O3Rb2V [Cmcm] by r2SCAN+U => electron effective mass m_n* (density of states) 1.6 m_e, 300 K effective density of conduction-band states N_C 5.1e+19 cm^-3, separation between the lowest conduction band and the next one of the same spin 0.26 eV, energy of the opposite-spin conduction band minimum above the CBM 0.51 eV, hole effective mass m_h* 43 m_e, hole DOS effective mass 23 m_e
Al5HfMnNi [I4mm] by r2SCAN => single-crystal elastic constant C11 182 GPa, single-crystal elastic constant C12 71.7 GPa, single-crystal elastic constant C13 91.2 GPa, single-crystal elastic constant C33 185 GPa, single-crystal elastic constant C44 105 GPa, single-crystal elastic constant C66 57.9 GPa
VSe3 [P21/m] by r2SCAN+rVV10 => in-plane conduction-band effective mass 0.56 m_e, electron effective mass m_n* (density of states) 2.2 m_e, 300 K effective density of conduction-band states N_C 8.2e+19 cm^-3, separation between the lowest conduction band and the next one of the same spin 0.05 eV, hole effective mass m_h* 1.7 m_e, m_h* (∥ layers) 1.7 m_e
Sb2Te [Cmcm] by r2SCAN+rVV10 => calculated bandgap energy 0.0 eV
Pd5Pt5Ta2 [C2/m] by r2SCAN => interband ε_2 at 0.5 eV 74, interband ε_2 at 0.75 eV 58, interband ε_2 at 1 eV 52, interband ε_2 at 1.25 eV 41, interband ε_2 at 1.5 eV 39, interband ε_2 at 2 eV 33
Al4FeHf [Pmma] by r2SCAN => enthalpy of formation -0.3 eV atom⁻¹
Cl6NpRb2 [Fm-3m] by r2SCAN+U => main component V_zz of the EFG tensor at Rb 0.00 ×10²¹ V/m², main component V_zz of the EFG tensor at Np 0.00 ×10²¹ V/m², main component V_zz of the EFG tensor at Cl 2.69 ×10²¹ V/m², chlorine electric field gradient (EFG) asymmetry parameter 0.00, Cl quadrupolar coupling magnitude 5.32 MHz, highest ν_NQR(Cl) 2.66 MHz
AgAlAu2 [P4/mmm] by r2SCAN => single-crystal elastic constant C11 151 GPa, single-crystal elastic constant C12 126 GPa, single-crystal elastic constant C13 120 GPa, single-crystal elastic constant C33 147 GPa, single-crystal elastic constant C44 54.0 GPa, single-crystal elastic constant C66 43.8 GPa
Al4C5Ti2 [R-3m] by r2SCAN => average QTAIM atomic volume of Ti 8.3 Å3, average QTAIM atomic volume of Al 4.1 Å3, average QTAIM atomic volume of C 17.4 Å3
CaPtSn [Pnma] by HSE06 => calculated bandgap energy 0.0 eV
AgBa5Pt [P21/m] by r2SCAN => calculated electronic band gap E_g with SOC included 0.00 eV
GaSe8Ti2V2 [Imm2] by r2SCAN => hole effective mass along the a axis 3.9 m_e, effective mass of holes in the c direction 4.3 m_e, hole effective mass along b 5.0 m_e